Within r2SCAN+rVV10, SnCa2Na4As4 (space group Cc, monoclinic) is found to have a volume of 26 Å3/atom.

ZnCu2Hf2 (space group P4/mbm, tetragonal) was studied in r²SCAN, where its hafnium electric field gradient (Vzz) equals -17.8 ×10²¹ V/m², its Hf quadrupolar asymmetry parameter ηQ equals 0.83, its absolute value of the nuclear quadrupole coupling constant of hafnium equals 1447 MHz, its highest NQR transition frequency for Hf equals 287 MHz, its copper electric field gradient (Vzz) equals -2.19 ×10²¹ V/m² and its Cu quadrupolar asymmetry parameter ηQ equals 0.23.

Within r²SCAN, Sr2InAl3 (space group Cm) is found to have a calculated electronic band gap of 0.0 eV.

W4NbTa4 (space group I4/mmm, tetragonal) was studied in r²SCAN, where its imaginary part of the interband dielectric function at 0.5 eV equals 83, its imaginary part of the interband dielectric function at 0.75 eV equals 30, its imaginary part of the interband dielectric function at 1 eV equals 23, its imaginary part of the interband dielectric function at 1.25 eV equals 21, its imaginary part of the interband dielectric function at 1.5 eV equals 19 and its imaginary part of the interband dielectric function at 2 eV equals 19.

Within r²SCAN, Al3Mo4Ti2C3 (space group C2/c, monoclinic) is found to have a C 2p electron count per atom (filled states) of 3.1 and a centre of gravity of the occupied C 2p states with respect to the Fermi energy of -5.09 eV.

Within r²SCAN, Fe2Pt3Au (space group P4/mmm) is found to have a net magnetization of 1.2 μ_B/atom.

Within r²SCAN, FePt2 (space group I4/mmm) is found to have a reflectivity at 450 nm of 61 %, a reflectivity at 550 nm of 67 %, a reflectivity at 633 nm of 70 % and a reflectivity at 650 nm of 71 %.

TiTa2Cr (space group P4/mmm) was studied in r²SCAN, where its density of states at the Fermi level equals 1.28 per eV per atom.

ZrHf2Mg3N6 (space group C2/m, monoclinic) was studied in r²SCAN, where its elastic stiffness C46 equals -35.1 GPa.

Within r²SCAN, Co6Mn5Ge (space group Immm, orthorhombic) is found to have a Mn 3d electron count per atom (filled states) of 5.8, a centre of gravity of the occupied Mn 3d states with respect to the Fermi energy of -2.18 eV, a Co 3d electron count per atom (filled states) of 7.9, a centre of gravity of the occupied Co 3d states with respect to the Fermi energy of -1.86 eV, a Ge 4s electron count per atom (filled states) of 1.4 and a centre of gravity of the occupied Ge 4s states with respect to the Fermi energy of -9.77 eV.

Within r²SCAN, Rb3SrB2O6 (space group P-3m1, trigonal) is found to have a strontium electric field gradient (Vzz) of 0.81 ×10²¹ V/m², a Sr quadrupolar asymmetry parameter ηQ of 0.00, an absolute value of the nuclear quadrupole coupling constant of strontium of 5.97 MHz, a highest NQR transition frequency for Sr of 0.995 MHz, a boron electric field gradient (Vzz) of 2.66 ×10²¹ V/m² and a B quadrupolar asymmetry parameter ηQ of 0.00.

Within r²SCAN, Al9HfSc2 (space group P4/mmm, tetragonal) is found to have a volume of 17 Å3/atom.

Within r²SCAN, Na5Cu3P4O16 (space group P-1, triclinic) is found to have a copper 3d density of states at the Fermi energy per eV per copper atom of 0.33, a phosphorus 3p density of states at the Fermi energy per eV per phosphorus atom of 0.003 and an oxygen 2p density of states at the Fermi energy per eV per oxygen atom of 0.060.

Within r²SCAN, Sc2Rh4ZnIn (space group P4/mmm) is found to have an imaginary part of the interband dielectric function at 0.5 eV of 59, an imaginary part of the interband dielectric function at 0.75 eV of 30, an imaginary part of the interband dielectric function at 1 eV of 33, an imaginary part of the interband dielectric function at 1.25 eV of 36, an imaginary part of the interband dielectric function at 1.5 eV of 27 and an imaginary part of the interband dielectric function at 2 eV of 15.

Au2Sr4O (space group I4/mmm, tetragonal) was studied in r²SCAN, where its calculated electronic band gap equals 0.0 eV.

Within r2SCAN+rVV10, Pa2TeCl8 (space group C2/m, monoclinic) is found to have a formation energy of -1.9 eV per atom.

Within r2SCAN+rVV10, AgTlRb2Br4 (space group Cmcm, orthorhombic) is found to have a formation energy of -1.3 eV per atom.

TeSe2O6 (space group R3, rhombohedral) was studied in r2SCAN shifted to the HSE06 gap + SOC, where its refractive index perpendicular to the c axis at 589 nm equals 2.65 and its refractive index for 589 nm light polarised parallel to the c-axis equals 2.20.

AlMnNd3S7 (space group P6_3, hexagonal) was studied in r2SCAN shifted to the HSE06 gap, where its refractive index perpendicular to the c axis at 589 nm equals 2.60 and its refractive index for 589 nm light polarised parallel to the c-axis equals 2.63.

Within r²SCAN, Au2RhY (space group I4/mmm, tetragonal) is found to have an Y 4d electron count per atom (filled states) of 2.2, a centre of gravity of the occupied Y 4d states with respect to the Fermi energy of -2.84 eV, a Rh 4d electron count per atom (filled states) of 8.6, a centre of gravity of the occupied Rh 4d states with respect to the Fermi energy of -1.56 eV, an Au 5d electron count per atom (filled states) of 9.6 and a centre of gravity of the occupied Au 5d states with respect to the Fermi energy of -4.56 eV.

Within r²SCAN, CuPtLaCa (space group Amm2, orthorhombic) is found to have a calcium electric field gradient (Vzz) of -0.61 ×10²¹ V/m², a Ca quadrupolar asymmetry parameter ηQ of 0.58, an absolute value of the nuclear quadrupole coupling constant of calcium of 0.600 MHz, a highest NQR transition frequency for Ca of 0.124 MHz, a lanthanum electric field gradient (Vzz) of 6.10 ×10²¹ V/m² and a La quadrupolar asymmetry parameter ηQ of 0.96.

PtRh9V2 (space group P4/mmm, tetragonal) was studied in r²SCAN, where its bandwidth of hyperbolic dispersion equals 0.00 eV and its average interband dielectric loss factor ε″ over the 800–2500 nm band equals 101.

Au2Ti3Zr3 (space group Pmm2, orthorhombic) was studied in r²SCAN, where its volume equals 19 Å3/atom.

CdTl4F6 (space group R-3c, rhombohedral) was studied in r²SCAN, where its F 2p electron count per atom (filled states) equals 5.7 and its mean energy of the filled fluorine 2p states measured from the valence band edge equals -2.56 eV.